First-principles data

PBEsol predicts that FePdOTe in Pmmn, No. 59 (up-up-down-down magnetic structure) has a mean density of states in a window of roughly ±0.4 eV centred on E_F of 0.856 states/eV per atom, a maximum local spin moment of 2.792 μB and a ΔE vs. the FM-start solution of 131.2 meV per Fe atom. SG4 gives TiRu2RhAl2 intermetallic in P4mm, No. 99 an average volume per atom of 13.5 Å³ per atom. r2SCAN gives Sc2Ge2O7 in P43212 a calculated smallest direct gap of 4.742 eV. SCC-DFTB+LJ (tight binding) gives C4H6S in C2/c, No. 15 a calculated smallest direct gap of 1.752 eV. PBEsol predicts that BaCaMn4As4 in Pm (remark: not the ground state) has a mean density of states in a window of roughly ±0.2 eV centred on E_F of 0.921 states/eV per atom, a spin polarization around the Fermi energy of -16.31 % and a maximum local spin moment of 2.932 μB. r²SCAN+D3(BJ) gives TiHfS3Se in Cm, No. 8 (lattice fixed to that of HfZrS3Se) a mean nearest-neighbour distance of 2.505 Å and a ⟨d⟩ from the Ti site to its 6 NNs of 2.500 Å. vdW-DF gives aluminum gallium nitride (AlGaN2) in P3m1, No. 156 (+2.4% uniaxial deformation along [11-20]) a calculated smallest direct gap of 2.610 eV. MACE-MPA-0 (machine-learned potential) predicts that lanthanum nickel aluminum silicide (La2Ni4AlSi3) in P-4m2, No. 115 has a stiffness matrix element C44 of 58.30 GPa, a ν (Hill average) of 0.288, a longitudinal acoustic velocity (polycrystalline average) of 5.135 km/s, a speed of sound (shear waves, polycrystal) of 2.800 km/s and an elastic Debye temperature θ_D of 365.0 K. r2SCAN predicts that CdNi4Ga3 intermetallic in R-3m, No. 166 has a D_calc of 9.061 g/cm^3, a mean nearest-neighbour distance of 2.442 Å, a lattice parameter a of 4.109 Å, a c lattice constant of 20.92 Å and a ⟨d⟩ from the Cd site to its 14 NNs of 2.775 Å. vdW-DF3-opt2 predicts that La6GePb2 in Amm2, No. 38 has a mean density of states in a window of roughly ±0.2 eV centred on E_F of 0.972 states/eV per atom. SevenNet-0 (machine-learned potential) predicts that VPt4Ni3Si4 in Pm has a G_VRH of 28.32 GPa, an isotropic Young's modulus in the Voigt–Reuss–Hill (VRH) scheme of 80.90 GPa, a ν (Hill average) of 0.428, a longitudinal acoustic velocity (polycrystalline average) of 4.390 km/s, a speed of sound (shear waves, polycrystal) of 1.554 km/s and an elastic Debye temperature θ_D of 222.4 K. PBEsol gives lead cadmium fluoride (PbCdF4) in C2/m, No. 12 (lattice fixed to that of PbCuF4) an effective mass of electrons of 0.53 mₑ. PBEsol gives potassium indium bromide (K3In2Br5) in I4/mmm, No. 139 ((100) biaxial strain, ε_∥ = -3.6%, ε_⊥ = 0) a directionally averaged hole effective mass (harmonic mean) of 0.330 mₑ, a strain energy per atom of 13.20 meV per atom and an average in-plane stress (σ_xx + σ_yy)/2 (tensile > 0) of -1.797 GPa. As measured, K2ReCl6 (Fm-3m) has a = 9.795 Å (K2PtCl6 type) and a density of 3.34 g/cm³ (298 K). r2SCAN gives antifluorite K2ReCl6 in Fm-3m (remark: not the ground state) a lattice parameter a of 9.848 Å, a D_calc of 3.318 g/cm^3 and a mean nearest-neighbour distance of 2.613 Å. WC gives lithium technetium fluoride (Li2TcF6) in P-3m1, No. 164 an E_f of -2.40 eV atom⁻¹. MVS gives Cr2Se2ClI in Pmm2, No. 25 (+2% biaxial strain parallel to (001)) a magnetic moment per atom of 1.00 μB per atom. PBEsol predicts that Al7InAs7P in Cm, No. 8 (under 2 GPa pressure) (remark: doubtful) has an effective mass of electrons of 0.32 mₑ. PBEsol gives niobium rhodium thallium antimonide (Nb2Rh2TlSb) in I-42d, No. 122 a directionally averaged hole effective mass (harmonic mean) of 0.250 mₑ, a G_VRH of 61.83 GPa, an isotropic Young's modulus in the Voigt–Reuss–Hill (VRH) scheme of 165.4 GPa, a stiffness matrix element C11 of 249.0 GPa and a stiffness matrix element C12 of 128.8 GPa. PBEsol predicts that manganese iron cobalt germanide (MnFe5CoGe) in P2/m, No. 10 (ordered P2/m structure with 32% unlike-atom pairs) has a relative energy vs. Pm ordering of -6.513 meV per atom, a ν (Hill average) of 0.313, a longitudinal acoustic velocity (polycrystalline average) of 6.040 km/s, a speed of sound (shear waves, polycrystal) of 3.150 km/s and an elastic Debye temperature θ_D of 468.4 K. AM05 predicts that CoCrRhSe4 in Cm (spins 120° spiral) has a magnetic moment per atom of 0.00 μB per atom. r2SCAN predicts that LaCoIr intermetallic in Imma, No. 74 (under 20 GPa pressure) has a lowest zone-center optical phonon frequency (negative if imaginary) of 69.09 cm-1. EAM (force field) gives AuAg intermetallic in I41/amd, No. 141 (initially I41/amd) a bulk modulus B_0 of 139 GPa. HSE06 predicts that URhGa5 intermetallic in P4/mmm, No. 123 has an E_f of -0.54 eV atom⁻¹. BEEF-vdW gives iridium indium bismuth oxide (IrIn2BiO8) in Cmmm, No. 65 ((001) biaxial strain, ε_∥ = +1.6%, ε_⊥ = 0) a mean density of states in a window of roughly ±0.4 eV centred on E_F of 0.211 states/eV per atom, a spin polarization around the Fermi energy of 19.74 % and a maximum local spin moment of 1.001 μB.